Computed values

PBEsol+DMFT run on cubic MoTiBa2O6 (Fm-3m, no. 225), neutral Mo vacancy (V_Mo), 40-atom cell finished: max. long-lived d moment (PM state) = 0.257 Bohr magnetons, maximum instantaneous local moment of a d shell = 1.598 Bohr magnetons
PBEsol+DMFT run on monoclinic Pb2RuLiO6 (P21/c, no. 14), Cl dopant on an O site (Cl_O) (site 3 of 3), 1 in 24 finished: max. long-lived d moment (PM state) = 0.967 Bohr magnetons, maximum instantaneous local moment of a d shell = 1.853 Bohr magnetons
PBEsol+DMFT run on IrAl3 (P63/mmc), Mo substituting for Ir, 25% Mo finished: max. long-lived d moment (PM state) = 0.180 Bohr magnetons, maximum instantaneous local moment of a d shell = 1.686 Bohr magnetons
PBEsol+DMFT run on PrNiON (Pmmm) finished: max. long-lived d moment (PM state) = 0.167 Bohr magnetons, maximum instantaneous local moment of a d shell = 1.060 Bohr magnetons, quasiparticle mass renormalization = 1.289
PBEsol+DMFT run on tetragonal Fe2CaSi2 (I4/mmm, no. 139) finished: max. long-lived d moment (PM state) = 1.170 Bohr magnetons, maximum instantaneous local moment of a d shell = 2.019 Bohr magnetons, quasiparticle mass renormalization = 2.586
PBEsol+DMFT run on Hf3Zr2MnGaSb2 (Amm2) finished: max. long-lived d moment (PM state) = 3.571 Bohr magnetons, maximum instantaneous local moment of a d shell = 3.707 Bohr magnetons
PBEsol+DMFT run on cubic AlCoRu (F-43m, no. 216), neutral antisite Al on the Co sublattice (Al_Co), 24-atom cell finished: max. long-lived d moment (PM state) = 1.317 Bohr magnetons, maximum instantaneous local moment of a d shell = 1.818 Bohr magnetons
PBEsol+DMFT run on VFe2Pb3 (Cmmm) finished: max. long-lived d moment (PM state) = 2.211 Bohr magnetons, maximum instantaneous local moment of a d shell = 2.532 Bohr magnetons